H2SO4 (space group P2_1/c); r2SCAN+rVV10; ΔEf -1.23 eV atom⁻¹; vs experiment: H2SO4 (phase not stated): formation enthalpy -193.1 kcal/mol (from rhombic sulfur and gaseous elements)
BaLa2In2Se7 (space group Pbam); r2SCAN+rVV10; single-crystal elastic constant C44 30.4 GPa; single-crystal elastic constant C55 32.7 GPa; single-crystal elastic constant C66 22.7 GPa
YRh3Si7 (space group R-3c); r2SCAN; mean Y Bader volume 13.8 Å3; mean Rh Bader volume 18.7 Å3; mean Si Bader volume 13.6 Å3
Sc3SiN (space group P4/mbm); r2SCAN; silicon site moment -0.03 Bohr magnetons